DFT results

Task: estimate the RPBE result for Hf₂Ge in No. 140 (-2% biaxial strain in the (001) plane).
Answer: electronic density of states near the Fermi level (within about 0.2 eV) 0.397 states/eV per atom

Q: What does DFT (LDA) give for gamma′-Pt₃Al?
A: The electronic density of states near the Fermi level (within about 0.2 eV) is 0.650 states/eV per atom and the mean carrier speed at the Fermi energy is 3.938 10⁵ m/s.

Q: What does rSCAN give for WCrN in No. 129 (+1% uniaxial strain along [110])?
A: The electronic density of states near the Fermi level (within about 0.2 eV) is 0.447 states/eV per atom.

Task: estimate the SCAN result for InAs in No. 123 (remark: doubtful).
Answer: electronic density of states near the Fermi level (within about 0.2 eV) 0.423 states/eV per atom and mean carrier speed at the Fermi energy 12.32 10⁵ m/s

Task: estimate the DFT-PBEsol result for Pt₃Ni₃GeSi₂ in No. 119 (-0.75% biaxial strain in the (001) plane).
Answer: electronic density of states near the Fermi level (within about 0.2 eV) 0.310 states/eV per atom, ΔE vs. the undeformed cell 1.409 meV per atom and mean biaxial stress (tension positive) -2.061 GPa

Q: What does DFT-PBE give for PbZnSe2 in R-3m (on the lattice of PbZnS2)?
A: The electronic density of states near the Fermi level (within about 0.2 eV) is 0.081 states/eV per atom.

Q: What does SCAN give for InAlO₃ in No. 160 (remark: doubtful)?
A: The electronic density of states near the Fermi level (within about 0.2 eV) is 0.085 states/eV per atom.

Task: estimate the DFT-r2SCAN result for Ni in No. 225.
Answer: electronic density of states near the Fermi level (within about 0.2 eV) 1.222 states/eV per atom, mean carrier speed at the Fermi energy 3.559 10⁵ m/s, spin polarisation in the vicinity of the Fermi level -77.27 %, Hill shear modulus 108.0 GPa, Young's modulus (Voigt–Reuss–Hill average) 277.8 GPa and single-crystal elastic constant C11 308.3 GPa
As measured, it has a shear modulus of 77 GPa (annealed), a Young's modulus of 207 GPa and a C11 of 250 GPa (rounded values).